Simulation summary

Within DFT-r2SCAN, La2Al2Se3S (Pm) is found to have a formation energy of -1.55 eV per atom.

Within optB86b-vdW, Ti4GaSn (P-6m2) is found to have a formation energy of -0.38 eV per atom.

Within MACE-MPA-0 (machine-learned potential), Zn4Sn2TeSe5 (C2/m) is found to have a formation energy of -0.38 eV per atom.

CaMg2P2O8 (R-3) was studied in SevenNet-0 (machine-learned potential), where its formation energy equals -2.68 eV per atom.

La2AlSi (Pmc21) was studied in DFT-r2SCAN, where its formation energy equals -0.65 eV per atom.

Within vdW-DF3-opt2, HfZrW2V4Ge4 (I4mm) is found to have a formation energy of -0.34 eV per atom.

Within r2SCAN+D3(BJ)-ATM, Y2ZnGeN4 (I-4) is found to have a formation energy of -0.95 eV per atom.

Within DFT-HSE06, ScCuPtSn (F-43m) is found to have a formation energy of -0.83 eV per atom.

Mg3ZnO4 (Cmmm) was studied in DFT-PBEsol, where its formation energy equals -2.47 eV per atom.

Ag2CdTiSe2Te2 (Fmm2) was studied in PET-OMAD-S (machine-learned potential), where its formation energy equals -0.36 eV per atom.

Within DFT-PBEsol, Ti2P2TeSe (Imm2) is found to have a formation energy of -0.92 eV per atom.

Mg2GeSiAs4 (I-4) was studied in LAK, where its formation energy equals -0.36 eV per atom.

SrCa3Au4Sb4 (Fmm2) was studied in DFT-PBEsol, where its formation energy equals -0.78 eV per atom.

Within N12, MoRh2 (P63/mmc) is found to have a formation energy of -0.05 eV per atom.

AgTeF6 (Fm-3m) was studied in DFT-r2SCAN, where its formation energy equals -1.87 eV per atom.

BaSrBiVO6 (R3) was studied in DFT-PBEsol, where its formation energy equals -2.38 eV per atom.